Calculations on a (10-10) film of Mn2Ge (about 14 Å thick, with Ni for the outermost Mn) with GGA-PBEsol yield a net magnetic moment μ of 1.20 μB per atom.